PET-OMat-S (machine-learned potential) run on Mg₆S₄SeTe (space group Cm) finished: bulk modulus = 48 GPa
GGA-PBEsol run on Ga2Al3N3P2 (space group R3m) finished: reflectance at 589 nm = 21.39 %, refractive index at 589 nm = 2.705, extinction coefficient at 589 nm = 0.193, refractive index at 193 nm = 2.134, extinction coefficient at 193 nm = 2.231